Calculated properties

rhombohedral NaAgF$_6$ (R$\bar{3}$m), at 1.5 GPa | HSE06 | computed VBM–CBM gap: 3.02 eV
monoclinic Na$_2$YBiTe$_4$ (P2/m), +2% biaxial strain in the (100) plane, other dimensions held | HSE06 | computed VBM–CBM gap: 1.79 eV
MoW2N6 (C222) | HSE03+SOC | computed VBM–CBM gap: 1.18 eV
monoclinic RuPSe (P2$_1$/c) | CAM-B3LYP | computed VBM–CBM gap: 3.40 eV